- TaTe4 (P4/mcc), -3.6% biaxial strain in the (001) plane, other dimensions held: PET-MAD-S 1.6 (machine-learned potential) (remark: without LO-TO splitting) highest optical phonon frequency at Γ 170 cm^-1
- indium monotelluride (P6_3/mmc, No. 194): PET-OMAD-S+D3(BJ) (machine-learned potential) (remark: without LO-TO splitting) highest optical phonon frequency at Γ 209 cm^-1